Simulation summary

| Crystal | Space group | Case | Method | Remark | Result |
|---|---|---|---|---|---|
| clean Mo(110) | - | MoCl5 adsorbed on a full inhibitor layer of p-toluidine (bound by toluidine → C7H8N* + ½ H2; 2.0 per nm²), less one molecule per cell,, surface cell area 1.54 nm² | transition-state theory on rev-vdW-DF2//r2SCAN+rVV10 | not checked against measurements; with estimated vibrations | Arrhenius activation energy of molecular desorption at 400 °C 4.98 eV; log10 of the molecular desorption rate constant in s⁻¹ at 250 °C -29.9; log10 of the molecular desorption rate constant in s⁻¹ at 400 °C -19.2; log10 of the molecular desorption rate constant in s⁻¹ at 550 °C -12.4 |
| reaction Zn(Me-amd)(C2H5)* → Zn(Me-amd)* + C2H5* on Ir(111) | - | Me-amd: N,N'-dimethylacetamidinate | RPBE//rev-vdW-DF2 | an earlier saddle may be higher | activation energy from the adsorbed reactant 0.46 eV; transition-state energy referenced to the vapor-phase reactant -0.11 eV |
| YAl3N4 | Cm | nitrogen-site sulfur, chemically ordered alloy, 2a site, 4 Al neighbors, mean bond length 2.02 Å, elemental reservoirs | hybrid DFT (HSE06) | not checked against measurements | formation energy with the Fermi level at midgap -1.40 eV; energetically most favorable charge state, Fermi level halfway between VBM and CBM 1 e; defect formation energy at the valence band maximum (q = +1) -3.27 eV |
| gas-phase reaction GeH3(NCO) → GeH2 + HNCO | - | - | transition-state theory on CCSD(T)//PBE0-D3(BJ) | not checked against measurements | log10 of the high-pressure-limit rate constant in s⁻¹ at 200 °C -14.6; log10 of the high-pressure-limit rate constant in s⁻¹ at 300 °C -9.7; log10 of the high-pressure-limit rate constant in s⁻¹ at 400 °C -6.2 |
| amorphous In-Ga-Zn oxide (In:Ga:Zn = 1:3:2) | - | O atom (bonded to 2 Ga and 1 Zn; 3.84 Å from the defect) at interstitial H (charge -1; as a hydroxyl; nearest metals Ga at 2.4 Å, In at 2.7 Å, In at 2.8 Å, Ga at 3.1 Å and Zn at 3.4 Å) | HSE06 on r2SCAN geometries | such values missed their lab check; a learned potential made the glass; metals trap two of the electrons, and in HSE06 such forms are almost never as stable as charge +1 | C_Q (e²qQ/h) of ¹⁷O 5.93 MHz |
| MoO2Cl2 on clean monoclinic HfO2(001) | - | coverage 0.95 per nm², reacted: split into MoO2Cl (on Hf and O) and Cl (on Hf), 1 Mo-Cl bond opened | r2SCAN+rVV10 | not checked against measurements; the surface is metastable, as it has a lower form; other products may be lower | reactive adsorption energy relative to the gas-phase molecule (negative = exothermic) -4.39 eV |
| bixbyite In2O3 | Ia-3 | Si on In's site next to interstitial O, charge +2, spin 1/2, on the In site with 6 O at a mean 2.19 Å, about C1 symmetry, nucleus: In with 6 O at 2.07 to 2.49 Å, 3.09 Å from the atom with the most spin | r2SCAN on HSE06 geometries | - | spin-up minus spin-down electron count in the atom's Voronoi cell 0.002 electrons |
| amorphous In-Ga-Zn oxide (In:Ga:Zn = 1:1:4) | - | Zn atom (neighbours O at 1.87, 1.97 and 1.97 Å; H at 1.68 Å; nearest metal In at 2.66 Å; 1.68 Å from the defect) at interstitial H (charge -1; as H on metal; nearest metals Zn at 1.7 Å, In at 1.8 Å, Zn at 2.6 Å, Ga at 3.2 Å and Zn at 3.2 Å) | LAK ΔSCF on r2SCAN geometries | not checked against measurements; a learned potential made the glass; usually not the lowest form at this charge; without the cell's charged background, about 0.2 eV higher per unit of positive charge | ΔBE(Zn 2p) relative to the Zn mean in the defect-free film 0.02 eV |
| *CH3C(O)CHC(CH2)O + *O → *CH2C(O)CHC(CH2)O + *OH on Ru(0001) | - | - | RPBE//rev-vdW-DF2 | the barrier may be too low, as DFT didn't follow the whole path | E_a relative to separately adsorbed reactants 1.10 eV |
| wurtzite ZnO | - | complex of a zinc interstitial and zinc-site silver, net charge +1 e | DFT (r2SCAN) | such values missed their lab check | initial-state E_B(defective) − E_B(pristine) for O 1s, averaged over 2 atoms 1.9 Å from the defect center 0.77 eV; initial-state O 1s core-level binding energy shift relative to the pristine crystal for an atom 2.4 Å from the defect center 0.57 eV; initial-state O 1s core-level binding energy shift relative to the pristine crystal for an atom 2.9 Å from the defect center 0.11 eV; initial-state O 1s core-level binding energy shift relative to the pristine crystal for an atom 3.1 Å from the defect center 0.88 eV; initial-state E_B(defective) − E_B(pristine) for O 1s, averaged over 2 atoms 3.6 Å from the defect center 0.55 eV |
| clean Cu(111) | - | C atom (in CH3O; bonded to 3 H and O) of reacted Ge(OMe)4 (split into C3H9GeO3 (on Cu) and CH3O (on Cu)), surface coverage 1.14 nm⁻² | RPBE ΔSCF on r2SCAN+rVV10 geometries | its lab check passed, but had no case like this; other products may be lower | C 1s binding energy (referenced to the Fermi level, calibrated to one measured line) 285.81 eV |
| a-InGaZnO4 | - | In atom (bonded to 5 O; 3.18 Å from the defect) at an O vacancy holding two H (charge +2; as one H on metal and a hydroxyl; the missing O was bonded to 3 In and 1 Ga; nearest metals In at 2.1 Å, In at 2.2 Å, Ga at 2.3 Å, In at 2.4 Å and Ga at 3.4 Å) | DFT (r2SCAN) | such values missed their lab check, which had only other elements; a learned potential made the glass | ¹¹⁵In quadrupolar coupling constant C_Q 190 MHz; electric field gradient asymmetry parameter 0.76 |